Computed values

La$_{2}$Ni$_{4}$Sb$_{2}$CN [C2/m, No. 12] by BEEF-vdW => formation energy -0.5 eV atom⁻¹
Na3AlF6 [P21/c], neutral F vacancy (site 1 of 3), 40-atom cell, from the pure elements by SevenNet-l3i5 (machine-learned potential) => energy of formation 5.2 eV
(010) Cu$_{2}$CdIn$_{2}$Se$_{5}$ surface [Cm, No. 8], slab thickness = 8.3 Å by r²SCAN => electron affinity χ 4.3 eV
Cs$_{2}$PbCrCl$_{6}$ [I4/m, No. 87], bismuth replacing lead, 1 of 4 replaced by PBEsol => density of states within about 0.4 eV of the Fermi energy 0.172 states/eV per atom, spin polarization near E$_{F}$ 98.63 %, total spin magnetic moment of the cell 17 Bohr magnetons, maximum local spin moment 3.547 Bohr magnetons
CsAgTeS$_{3}$ [P2$_{1}$/c, No. 14] by HISS+SOC => calculated E$_{g}$ 3.0 eV; vs measured: CsAgTeS3 (β-KAgTeS3 type): band gap 2.4 eV
PtAg, (110)-oriented film, ~8 Å thick ({100} of the parent cubic lattice), outermost Ag replaced by Au by BEEF-vdW => work function Φ 5.5 eV
FrAg3S2 [P-3m1], neutral S vacancy, 36-atom cell, from the pure elements by r²SCAN+D4 (remark: doubtful: it includes the strain energy of another functional's geometry) => energy of formation 2.5 eV
Sc$_{3}$SiTe$_{2}$ [C2/m, No. 12] by PET-OMat-S (machine-learned potential) => min. optical phonon freq. at Γ (imag. as negative) 73.35 cm-1